Crystal & Space group & Case & Functional & Remark & Result \\
\hline
L12 Ni$_{3}$Co & Pm-3m, cubic & - & LDA & without LO-TO splitting & highest Γ-point phonon frequency 301 cm-1 \\
SrCuGe & P63/mmc & - & PBEsol & - & softest optical mode frequency at q = 0 (negative if unstable) 68.89 cm-1 \\
FeCu4S4 & I-42m & - & PBEsol & - & calculated band gap 0.0 eV \\
NiRhF6 & R-3 & +1.2% biaxial strain in the (0001) plane & PBEsol & - & softest optical mode frequency at q = 0 (negative if unstable) 136.0 cm-1 \\
Li$_{2}$Ga & Cmcm, orthorhombic & - & r2SCAN & without LO-TO splitting & highest Γ-point phonon frequency 422 cm-1 \\
MgCd2Hg2Te5 & R3m & -1% biaxial strain in the (0001) plane & HSE06 & - & calculated minimum direct band gap 0.884 eV \\
Sr$_{3}$Ca$_{3}$As$_{4}$P$_{2}$ & P-62m, hexagonal & - & LDA & - & formation energy per atom -1.1 eV atom⁻¹ \\
La$_{2}$Rh$_{3}$Ge & R-3m, rhombohedral & (0001) in-plane biaxial strain of -3% & PET-OMat-S (machine-learned potential) & - & V/N 19 Å^3/atom \\
CaAg$_{4}$Sb$_{2}$ & R-3m, rhombohedral & - & mBEEF & - & electronic density of states near the Fermi level (within about 0.2 eV) 0.111 states/eV per atom \\
MgHgZn2Te3Se & Cm & - & r2SCAN & - & mean nearest-neighbour (NN) distance of selenium for a coordination number of 4 2.572 angstrom; mean nearest-neighbour (NN) distance of tellurium for a coordination number of 4 2.729 angstrom \\
C49 HfSi2 & Cmcm & - & HSE06 & without LO-TO splitting & highest Γ-point phonon frequency 451 cm-1 \\
Zn$_{3}$SSe$_{2}$ & I-4m2, tetragonal & - & PBEsol & - & softest optical mode frequency at q = 0 (negative if unstable) 64.87 cm-1; orientation-averaged phonon thermal conductivity at 300 K 15.95 W/(m K); lattice thermal conductivity perpendicular to the c axis at 300 K 16.81 W/(m K); mean phonon thermal conductivity κ$_{ph}$ at 300 K, excluding phonon-isotope scattering 16.64 W/(m K) \\
Mg3GaN & Pm-3m & - & r2SCAN & - & formation energy per atom -0.4 eV atom⁻¹ \\
TlInCl2F4 & C2/m & - & PET-MAD-S 1.6 (machine-learned potential) & - & incompressibility 33 GPa \\
BaRhSi3 & I4mm & - & SevenNet-0 (machine-learned potential) & - & formation energy per atom -0.6 eV atom⁻¹ \\
CsLi2Cl3 & P-4m2 & - & PET-OMAD-S (machine-learned potential) & - & highest zone-center phonon frequency of the computed cell 390.7 cm-1 \\
Ga$_{5}$N$_{4}$Sb & Imm2, orthorhombic & fixed Ga$_{5}$N$_{4}$As cell & LDA & - & calculated band gap 0.0 eV \\
Ba$_{2}$LuAsO$_{6}$ & Fm-3m, cubic & - & PBEsol & - & softest optical mode frequency at q = 0 (negative if unstable) 122.2 cm-1; one-third of the trace of the high-frequency dielectric tensor 4.621; mean long-wavelength refractive index 2.150; birefringence (n$_{e}$ − n$_{o}$) 0.000 \\
Mo$_{2}$S$_{3}$Se & Pm, monoclinic & - & PBEsol+SOC & - & calculated minimum direct band gap 1.431 eV \\
Ga$_{3}$AlAs$_{2}$Sb$_{2}$ & P3m1, trigonal & (11-20) in-plane biaxial strain of -3% & PBEsol & - & (11-20) out-of-plane strain 2.290 % \\
CsScSe$_{2}$ & C2/c, monoclinic & - & r2SCAN & - & static ε$_{r}$ 8 \\
BaSr$_{3}$H$_{6}$Br$_{2}$ & Cm, monoclinic & - & PBEsol & - & static ε$_{r}$ 11 \\
CdGaSbTe & R3m & +2.25% biaxial strain in the (0001) plane, other dimensions held & r2SCAN & - & softest optical mode frequency at q = 0 (negative if unstable) 37.71 cm-1 \\
Sn$_{2}$F$_{3}$I & Cmcm, orthorhombic & - & SOGGA & - & one-third of the trace of the high-frequency dielectric tensor 5.045; mean long-wavelength refractive index 2.246 \\